DFT (PBEsol) predicts that a neutral V(Ti) center in Al6TaTi (#65) (supercell of 32 atoms) has an avg. 1NN radial relaxation around the defect (+ outward, − inward) of -0.002 Å and a maximum displacement of a host atom from its unrelaxed position of 0.124 Å.
DFT-LDA predicts that the In3P2As(11-20) surface (#156) (film thickness 6.4 Å) (remark: doubtful: it includes the strain energy of another functional's geometry) has a surface energy per unit area of 0.76 J m⁻².
DFT (PBEsol) predicts that an atomically thin sheet of WMo2Se3Te3 has a highest Γ-point phonon frequency of the simulation cell of 320.3 1/cm.
DFT (PBE) predicts that the In(10-11) surface (#166) (film thickness 8.6 Å) has a work function φ of 3.88 eV. In experiments on In (I4/mmm), the work function is 4.1 eV (approximate).
DFT (PBEsol) gives a neutral B(i) center in CsCl-type RuSi (#221) (Ru-rich case, periodic cell with 32 atoms) a ΔEf of 3.06 eV.
DFT (PBEsol) predicts that MoTa2W3B2P2 (#6) has a ρ of 13.89 g/cm³, a mean nearest-neighbor separation of 2.271 Å, a unit cell dimension a of 6.159 Å, a lattice parameter b of 3.195 Å, a c-axis lattice parameter of 6.665 Å and an angle β between the conventional lattice vectors a and c of 94.97 deg.
DFT (PBEsol) predicts that a neutral Al vacancy (4-fold site) in Al4GeO8 (C2/m) (26-atom cell) has a calculated widest band gap in the vicinity of the Fermi level of 3.620 eV and a calculated gap between the highest occupied and lowest unoccupied levels of 0.000 eV.
DFT (PBEsol) gives the SnIn3(0 1 0) surface (#8) (film thickness 5.5 Å) a work function φ of 4.19 eV.
PW91 gives a Hf(Sc) center (site 1 of 2) in InSc2YN4 (#119) (1/8 substitution) a calculated widest band gap in the vicinity of the Fermi level of 0.770 eV and a calculated gap between the highest occupied and lowest unoccupied levels of 0.000 eV.
DFT (PBE) predicts that the GaAlAsBi(11-20) surface (#160) (film thickness 8.6 Å) has a surface energy per unit area of 0.34 J m⁻².
r2SCAN meta-GGA predicts that cubic PdSe2 has a unit cell dimension a of 6.237 Å, a ρ of 7.237 g/cm³, a mean nearest-neighbor separation of 2.466 Å and a minimum atomic pair distance r_min of 2.390 Å. Experiment gives PdSe2 (distorted pyrite-type orthorhombic, Pbca) a density of 6.77 g/cm³.
vdW-DF-C09 gives W2MoHf3N6 (#189) (remark: doubtful: it includes the strain energy of another functional's geometry) an enthalpy of formation of -1.26 eV/atom.
DFT-LDA gives SnTiHf4Si2O16 (#115) (remark: doubtful) a harmonic mean of the directional hole effective masses of 7.468 m_e.
PW91 gives the K3SbS4(0 0 1) surface (#217) (film thickness 19.2 Å) a conduction band minimum below the vacuum level of 3.38 eV.
rev-vdW-DF2 predicts that an atomically thin sheet of r-BN (#160) (3-layer slab) (remark: doubtful) has an E_vac − E_VBM of 5.76 eV.
PBE+D3(BJ) predicts that an atomically thin sheet of Ta2PdS4Se2 (#8) (1 ML) has a cleavage energy Ecl of 0.52 J m⁻².